Calculated properties

At the DFT-HSE06 level, neutral interstitial sulfur in AuCu2GaS4 (gold copper gallium sulfide) (I-42m) (32-atom simulation cell) shows a DOS within ~0.4 eV of E_F of 0.395 states/eV per atom.